First-principles data

r2SCAN+rVV10 run on LaSbOSe2 (space group P4/nmm) finished: CIELAB lightness L* = 74, colour parameter a* = -3, b* value = 3, C*ab = 4
r²SCAN run on ScIrGa3 (space group Pm-3m, no. 221) finished: CIELAB lightness L* = 75, colour parameter a* = -2, b* value = 1, C*ab = 2
r²SCAN run on Ta5Ru3 (space group Cmmm, no. 65) finished: CIELAB lightness L* = 83, colour parameter a* = 0.00, b* value = 2, C*ab = 2
r2SCAN+rVV10 run on ZrTeSe (space group C2/m) finished: CIELAB lightness L* = 70, colour parameter a* = 3, b* value = 23, C*ab = 23